Calculated properties

GGA-PBEsol run on La₂Pd₄AuSb₃ (lanthanum palladium gold antimonide) (space group C222, no. 21), Pt incorporated on the Pd sublattice (site 2 of 3), on 1 of 12 sublattice sites finished: ΔE_sub = 0.12 eV
r²SCAN run on orthorhombic silver aluminum oxide, Co incorporated on the Ag sublattice, on 1 of 8 sublattice sites finished: ΔE_sub = 0.37 eV
HSE run on Ba3Ag2 (space group R-3), Cs substituting for Ba (14-fold site), 1 in 18 finished: ΔE_sub = 0.76 eV
r²SCAN run on Y-Zn-Ga compound YZnGa₅ (space group P4/mmm, no. 123), Sn incorporated on the Ga sublattice (11-fold site), on 1 of 20 sublattice sites finished: ΔE_sub = 0.47 eV
GGA-PBEsol run on CsCl₂ (cesium chloride) (space group I4/mmm, no. 139), Sr incorporated on the Cs sublattice, on 1 of 10 sublattice sites (remark: doubtful: the cell's symmetry or starting geometry may have kept it from a lower structure) finished: ΔE_sub = -2.02 eV
HSE run on Ca2MgZn4Ge3 (space group P-4m2), In substituting for Mg, 1 in 4 finished: ΔE_sub = 0.14 eV
r²SCAN run on V-Mn-Al compound V₄MnAl (space group P4/mmm, no. 123), Nb incorporated on the vanadium sublattice (next to 4 Al, 1 Mn and 9 V), on 1 of 16 sublattice sites finished: ΔE_sub = 0.32 eV
MACE-MPA-0 (machine-learned potential) run on Ru-Rh-Al compound Ru₅Rh₂Al₇ (space group P2/m, no. 10), Cu incorporated on the Rh sublattice, on 1 of 4 sublattice sites finished: ΔE_sub = 1.31 eV
r2SCAN+rVV10 run on cinnabar-type mercuric selenide, Sn incorporated on the Hg sublattice, on 1 of 12 sublattice sites finished: ΔE_sub = 0.04 eV
GGA-PBEsol run on chalcopyrite AIS (space group I4̄2d, no. 122), Si incorporated on the In sublattice, on 1 of 8 sublattice sites finished: ΔE_sub = 0.80 eV
r²SCAN run on Sr₂ScTaO₆ (strontium scandium tantalum oxide) (space group C2/m, no. 12), Nb incorporated on the Ta sublattice, on 1 of 4 sublattice sites finished: ΔE_sub = 0.79 eV
MACE-MPA-0 (machine-learned potential) run on Ba-In-Al compound Ba₅InAl₅ (space group P6̄m2, no. 187), Cd incorporated on the Al sublattice (4-fold site), on 1 of 15 sublattice sites finished: ΔE_sub = 0.12 eV